Calculated properties

compound	symmetry	case	theory	remark	result	experiment
rhombohedral K3WO3F3	R3	-	r²SCAN0	-	theoretical largest spacing between adjacent energy levels near the Fermi level 7.261 eV; theoretical E_gap (HOMO-LUMO) 7.261 eV	K3WO3F3 (phase not stated): band gap 4.3 eV (single crystal, inter-band transition energy)
hexagonal Sr2PdCuAs2	P-6m2	(11-20)-oriented surface, 6.3 Å film	HSEsol	-	DOS near EF (about ±0.2 eV) 0.311 states/eV per atom	-
tetragonal Zr4FeGa	P4/mcc	-	r2SCAN	-	E_form -0.2 eV per atom	-
Ni3Fe	R-3m	(11-20) surface, 7.4 Å film	HSE12s	doubtful: the run may have ended in a false, metastable or unconverged electronic or spin state	total magnetic moment per atom 1.6 μB/atom	-
CV2	P-3m1	O substituting for C, 1 in 9	LDA	-	DOS near EF (about ±0.4 eV) 0.597 states/eV per atom	-
orthorhombic TiV5CrMo	Immm	-	TM	-	DOS near EF (about ±0.4 eV) 1.469 states/eV per atom	-
B2 TiRu	-	silicon substituting for titanium (Si_Ti), 1 in 16	r2SCAN	-	DOS near EF (about ±0.4 eV) 0.221 states/eV per atom	-
CaHfN2	R-3m	(11-20) surface, 11.4 Å film	SCAN+rVV10	-	ionization potential (IP) 3.3 eV	-
monoclinic SrCu12	C2/m	neutral native copper interstitial (Cu_i), 26-atom cell, Cu-rich	PBEsol	-	energy of formation 1.5 eV	-
trigonal CaScCu2Ge2	P-3m1	-	PBEsol	-	c33 99.46 GPa; c44 41.05 GPa; polycrystalline Poisson's ratio ν (Hill average) 0.230	-
monoclinic Mg2AgInS4	Cm	(010)-oriented surface, 4.1 Å film	r²SCAN+D4	-	E_vac − E_CBM 3.7 eV	-
MoNi2	Cmcm	(001) surface, 4.2 Å film	PBEsol+DMFT	-	long-time d-shell moment in the paramagnet (maximum over sites) 0.165 Bohr magnetons; maximum equal-time d-shell moment 1.835 Bohr magnetons; mass enhancement m*/m 1.425	-